formula & symmetry & case & functional & remark & result & lab value \\
\hline
YAlGaN$_{3}$ & P3m1 & - & PBE & - & effective mass of electrons 0.38 m_0 & - \\
KScO$_{2}$ & R$\bar{3}$m & ε_[1$\bar{1}$00] = +1.5%, uniaxial & PET-MAD-S 1.6 (machine-learned potential) & - & V/N 13.8 Å^3/atom & - \\
W$_{2}$Mo$_{2}$S$_{5}$Se$_{3}$ & P3m1 & ε$_{biax}$ = +2.4% in the (0001) plane & r2SCAN+D3(BJ) & - & length of lattice vector a 3.292 Å; c lattice constant 25.03 Å; mass density 6.762 g/cc; mean nearest-neighbour (NN) spacing 2.453 Å; shortest S–neighbor distance in the first coordination shell 2.422 Å; longest center-to-vertex distance in the S coordination polyhedron 2.434 Å & - \\
CsKF2 & P4/mmm & - & PBEsol & - & length of lattice vector a 4.042 Å; c lattice constant 5.694 Å; mass density 3.749 g/cc; mean nearest-neighbour (NN) spacing 2.847 Å & - \\
moly disulfide & - & two-dimensional (2D) nanosheet, fixed TaS$_{2}$ cell & PBE & - & E$_{vac}$ − E$_{F}$ 5.28 eV & - \\
rocksalt lithium hydride & - & ε$_{biax}$ = +2% in the (001) plane & rev-vdW-DF2 & - & energy relative to the unstrained structure 1.289 meV/atom; mean in-plane stress (negative in compression) 1.644 GPa & - \\
YSc$_{2}$Al$_{2}$N$_{5}$ & R$\bar{3}$m & - & PBEsol & - & direction-averaged hole mass m$_{h}$ (harmonic mean) 0.440 m_0; VRH shear modulus G 134.3 GPa; Young's modulus (Voigt–Reuss–Hill average) 333.2 GPa; C11 406.9 GPa; C12 130.2 GPa & - \\
ordered GaP$_{0.5}$Sb$_{0.5}$ & R3m & at a pressure of 8 GPa & r2SCAN & - & lowest zone-centre optic mode frequency (negative when imaginary) 49.14 1/cm & - \\
Bi & C2/m & - & LAK & - & DOS within ~0.4 eV of E$_{F}$ 0.532 states/eV per atom & - \\
CuInHf$_{2}$O$_{6}$ & P4/mmm & - & SevenNet-l3i5 (machine-learned potential) & - & lowest zone-centre optic mode frequency (negative when imaginary) -202.7 1/cm & - \\
Zn$_{7}$S$_{4}$Se$_{3}$ & R3m & ordered R3m structure with 29% unlike-atom pairs & PET-MAD-S 1.6 (machine-learned potential) & - & VRH shear modulus G 32.35 GPa; Young's modulus (Voigt–Reuss–Hill average) 83.83 GPa; C11 119.2 GPa; C12 46.34 GPa; C13 39.14 GPa; C33 128.0 GPa & - \\
thallium monoiodide & Cmcm & - & r2SCAN+rVV10 & - & calculated direct gap E$_{g}$,dir 2.409 eV & band gap = 2.8 eV \\
Mn3Co5C2 & P4/mbm & - & PBE & - & formation energy from the elements 0.07 eV per atom & - \\
tungsten monocarbide & P6$_{3}$mc & - & PBE & - & mass density 12.80 g/cc; mean nearest-neighbour (NN) spacing 1.987 Å; length of lattice vector a 3.126 Å; c lattice constant 6.006 Å; mean C-site bond distance (CN = 4) 2.050 Å & WC (hexagonal, P-6m2): density = 15.77 g/cm³ (theoretical) \\
CaFe2O4-type CaCo$_{2}$O$_{4}$ & - & ε_[100] = +0.5%, uniaxial & r2SCAN & - & energy relative to the unstrained structure 0.170 meV/atom; uniaxial stress (tension positive) 1.475 GPa & - \\
TiSi$_{2}$O$_{6}$ & C222 & - & HSE06 & - & calculated band gap E$_{g}$ 6.13 eV & - \\
In2AlGaAs4 & Pm & - & PBEsol & - & calculated direct gap E$_{g}$,dir 0.224 eV & - \\
Mo3ReS6Se2 & P3m1 & - & PBE+D3(BJ) & - & length of lattice vector a 3.162 Å; c lattice constant 24.50 Å; mass density 6.453 g/cc; mean nearest-neighbour (NN) spacing 2.419 Å & - \\
Ba2STe & R-3m & +1.5% biaxial strain in the (0001) plane, other dimensions held & PET-OMAD-S+D3(BJ) (machine-learned potential) & - & energy relative to the unstrained structure 4.316 meV/atom; mean in-plane stress (negative in compression) 1.271 GPa & - \\
Ir$_{2}$ZnGa$_{2}$ & I4/mmm & - & PBE & - & mass density 12.24 g/cc; mean nearest-neighbour (NN) spacing 2.599 Å; length of lattice vector a 3.565 Å; c lattice constant 12.57 Å; mean Ga-site bond distance (CN = 8) 2.538 Å & - \\
niobium(IV) oxide & I4$_{1}$/a & - & AM05 & doubtful: it includes the strain energy of another functional's geometry & formation energy from the elements -2.51 eV per atom & NbO2 (α, I41/a): formation enthalpy = -795.3 kJ/mol, or -2.748 eV/atom (298 K) \\
MgCu$_{2}$GeTe$_{4}$ & I$\bar{4}$ & - & PBE & - & V/N 29.8 Å^3/atom & - \\
WHfO$_{4}$ & Cmmm & - & MACE-MPA-0 (machine-learned potential) & doubtful: it relaxed to a cell whose proportions differ from the given one's by over 8%; without LO-TO splitting & top zone-centre optical mode 664 1/cm & - \\
Pt$_{3}$PdGe$_{2}$Si$_{2}$ & Pm & - & PBE & - & V/N 16.2 Å^3/atom & - \\